DFT results

SevenNet-l3i5 (machine-learned potential) run on Cu2CdVS2Se2 (Fmm2, No. 42) finished: lowest optical phonon at the zone centre (negative if imaginary) = 46.70 cm⁻¹